DFT-PBEsol gives Ta2CrRu in Fm-3m an E_f of -0.3 eV atom⁻¹. DFT (LDA) predicts that Ga2AlAsTe3 in Cm (remark: without LO-TO splitting) has a maximum zone-center phonon frequency (no LO-TO splitting) of 360 1/cm. DFT (r2SCAN) predicts that Li4CuNBrCl in Imm2 has a longest Li–neighbour distance in the first coordination sphere of 1.993 Å. DFT (LDA) gives Ga2BP3 in I-4m2 (remark: doubtful: it includes the strain energy of another functional's geometry) an E_f of -0.2 eV atom⁻¹.